At the rev-vdW-DF2 level, Sn5S2Se8 (space group C2/m, #12) (remark: doubtful) shows a CBM effective mass of 0.29 m_0.

According to MACE-MPA-0 (machine-learned potential), alpha-Ga2O3(11-20) surface (space group R-3c, #167) (film 5.0 angstroms in thickness) has a surface energy of 1.25 J/m^2.

According to HSE12, SrMnGe(100) surface (space group P4/nmm, #129) (film 6.0 angstroms in thickness) has a magnetization M of 1.14 μB/atom.

At the MACE-MPA-0 (machine-learned potential) level, P_S (6-fold site) in Nb6SnS8 (space group P-3, #147) (on 1 of 16 sublattice sites) shows an energy of substitution of 0.30 eV.

According to SOGGA, Ti6C3N2 (space group C2/m, #12) has a density of electronic states g(E) within roughly 0.4 eV on either side of the Fermi level of 0.341 states/eV per atom.

According to optB88-vdW, V_Cd^0 (next to 4 Se) in MgCd5S2Se4 (space group R3, #146) (24 atoms/cell) (remark: doubtful: the moment doesn't fit the electron count, so bands are partly filled on this k-mesh) has a total spin magnetic moment of the cell of 1.577 μB and a max. atomic spin moment m_s of 0.209 μB.

At the PBEsol level, PdAuIn (space group R-3m, #166) shows a formation energy of -0.25 eV atom⁻¹.

At the PBEsol level, L12 PtAu3 shows an incompressibility of 200 GPa.

According to HSEsol, BaMo2F8(010) surface (space group Immm, #71) (film 12.5 angstroms in thickness) (remark: not the ground state) has a computed bandgap of 3.21 eV.

At the HSE06 level, Si_Al in full-Heusler Co2FeAl (on 1 of 8 sublattice sites) (remark: doubtful) shows a density of electronic states g(E) within roughly 0.4 eV on either side of the Fermi level of 0.262 states/eV per atom and a DOS spin polarization near E_F of 1.34 %.

According to BEEF-vdW, BaCoAuP(100) surface (space group P4/nmm, #129) (film 3.8 angstroms in thickness) has a magnetization M of 0.00 μB/atom.

At the MACE-MPA-0 (machine-learned potential) level, NiSn2 (space group Pnma, #62) shows a volume per atom of 20.8 Å^3/atom.

According to LDA, V_Sb^0 (3-fold site) in Sb4O5Br2 (space group P2_1/c, #14) (44 atoms/cell) has a total spin magnetic moment of the cell of 0.970 μB and a max. atomic spin moment m_s of 0.210 μB.

At the PET-OMat-S (machine-learned potential) level, Ta_Ti (site 2 of 3) in Ti5In6 (space group C2/m, #12) (on 1 of 15 sublattice sites) shows an energy of substitution of 1.11 eV.

At the r2SCAN level, a 2D sheet of MnCoNiSe3 (remark: doubtful) shows a cell length a of 3.529 angstrom, a b-axis lattice constant of 10.61 angstrom and a thickness excluding van der Waals radii of 3.371 angstrom.

At the r2SCAN level, a film, in (100) orientation, of BaPdInSn2 (approximately 10 Å thick, indexed in the unit cell of the ordered structure) shows a workfunction of 3.62 eV.

At the HSE06 level, MgPdGa(10-10) surface (space group P-62m, #189) (film 21.3 angstroms in thickness) (remark: doubtful: it includes the strain energy of another functional's geometry) shows a surface energy of 1.08 J/m^2.

At the LDA level, Ga5AlP4As2(010) surface (space group Cm, #8) (film 5.8 angstroms in thickness) shows an E_vac − E_VBM of 5.65 eV.

According to r2SCAN, As_Ga^0 in CuAu-ordered Ga2AsSb (space group P-4m2, #115) (pure-element reservoirs, 32-atom supercell) has a defect formation enthalpy ΔH_f of 1.78 eV.

At the HSE06 level, a film, in (001) orientation, of Rh2Ni3 (slab thickness ca. 13 Å, Miller indices {110} in the underlying cubic lattice, Cu substitution at the outermost Ni positions) shows a magnetization M of 0.79 μB/atom.

At the r2SCAN level, P_Se (6-fold site) in SrCaMnSe3 (space group Cmcm, #63) (on 1 of 18 sublattice sites) (remark: not the ground state) shows a cell length a of 4.187 angstrom, a b-axis lattice constant of 13.75 angstrom, a unit-cell edge length c of 11.12 angstrom, an average bond length at the dopant site (2 nearest neighbors) of 2.379 angstrom and a change in average atomic volume of -0.725 %.

According to r²SCAN+D3(BJ), Al2Si2O7(010) surface (space group C2/m, #12) (film 12.2 angstroms in thickness) has an E_vac − E_CBM of 2.47 eV.

According to LDA, SrYPt2P2(11-20) surface (space group P-3m1, #164) (film 6.1 angstroms in thickness) has a workfunction of 3.95 eV.

According to r2SCAN, Cs2SnCl4Br2(100) surface (space group I4/mmm, #139) (film 3.8 angstroms in thickness) has an E_vac − E_CBM of 3.92 eV.